Calculated properties

* vapor-phase addition of NH3 to the tungsten complex W((CH3)3CN)2(N(CH3)2)2 to form W((CH3)3CNH)((CH3)3CN)(N(CH3)2)2(NH2): ωB97X-D3(BJ) Hirshfeld charge at the W center of the product 0.68 e